| crystal | space group | case | method | remark | result |
|---|---|---|---|---|---|
| Pd1 S6 Ti2 | P-1, No. 2 | two-dimensional crystal, 1 layer | HSE12 | - | ionization potential 6.36 eV |
| LT-TiPtGe | - | point defect Lu_Pt, 6.25% Lu | DFT-r2SCAN | doubtful: the cell's symmetry or starting geometry may have kept it from a lower structure | mean distance from the doped site to its 8 nearest neighbours 2.747 Å; change in volume per atom 2.329 % |